First-principles data

AuGeP (space group P3m1) was studied in LDA, where its electronic density of states near the Fermi level (within about 0.2 eV) equals 0.403 states/eV per atom and its average Fermi velocity equals 9.806 10⁵ m/s.
Within r2SCAN, YMn2Ga2C (space group P4/mmm) is found to have a formation enthalpy of -0.44 eV per atom.
Within PET-OMAD-S (machine-learned potential), GaIn₂La₃ (space group No. 164) (uniaxial strain ε = +0.75% along [11-20]) (remark: doubtful: this method may have relaxed the cell to another structure than the given one) is found to have a mean atomic volume of 27.6 Å^3/atom.
Within PBEsol, HgCdS₂ (space group No. 8) is found to have a mean atomic volume of 25.0 Å^3/atom.
HfS (space group No. 109) was studied in r2SCAN (remark: without LO-TO splitting), where its ω_max(Γ) equals 361 cm⁻¹.
AlIn₄CuTe₈ (space group No. 111) was studied in PET-OMat-S (machine-learned potential) (remark: without LO-TO splitting), where its ω_max(Γ) equals 302 cm⁻¹.
Cu2Ag2In (space group Cm) was studied in PET-OMAD-S (machine-learned potential) (remark: doubtful: it relaxed to a cell whose proportions differ from the given one's by over 8%), where its mean atomic volume equals 15.4 Å^3/atom.
Within PBEsol, W3S8O (space group Cmmm) is found to have a transverse elastic wave velocity in the polycrystal of 3.183 km s⁻¹ and a θD from elastic constants of 355.9 K.